Simulation summary

| Formula | Symmetry | System | Method | Result |
|---|---|---|---|---|
| RaInO6I | P312 | - | r2SCAN meta-GGA | lowest q = 0 optical phonon frequency ν_opt (minus sign if imaginary) 78.09 cm⁻¹; mean high-frequency relative permittivity 3.194; directionally averaged long-wavelength refractive index 1.787 |
| Mn2CoSn | F-43m | +2.4% uniaxial strain along [111] | HSE06 hybrid DFT | density of states N(E) averaged over approximately E_F ± 0.2 eV 0.388 states/eV per atom; spin polarisation in the vicinity of the Fermi level -35.33 %; maximum local spin moment 4.049 μ_B; strain-induced change in total energy 3.930 meV/atom; σ_uniaxial (tensile > 0) 2.838 GPa |
| ordered Si0.5Ge0.5 | R-3m | - | DFT-LDA | atomic volume 20.6 A^3/atom |
| NbW2S4Te2 | Cm | at p = 4.5 GPa | HSE06+D3(BJ) | atomic volume 18.0 A^3/atom |